Simulation summary

When monoclinic BaNiSe2O6 (#15) (at 300 K) is calculated with r2SCAN+U, the phonon frequency below which 50% of the heat is carried is 44 cm^-1 and the phonon frequency below which 90% of the heat is carried is 186 cm^-1.
When tetragonal AlSb (aluminum antimonide) (#136) is calculated with r2SCAN+rVV10, the average phonon frequency of the Al atoms is 273 cm^-1 and the average phonon frequency of the Sb atoms is 117 cm^-1.
When cubic Cs2MgFeC6N6 (#225) is calculated with r2SCAN meta-GGA, the average phonon frequency of the Cs atoms is 39 cm^-1, the average phonon frequency of the Mg atoms is 313 cm^-1, the average phonon frequency of the Fe atoms is 362 cm^-1, the average phonon frequency of the C atoms is 742 cm^-1 and the average phonon frequency of the N atoms is 545 cm^-1.
When orthorhombic AsPO5 (#19) is calculated with r2SCAN meta-GGA, the maximum thickness-shear-mode (TSM) coupling coefficient k² is 0.1 %, the highest e_31,f under substrate clamping is 0.10 C/m² and the (e_31,f²/ε)_max is 0.1 GPa.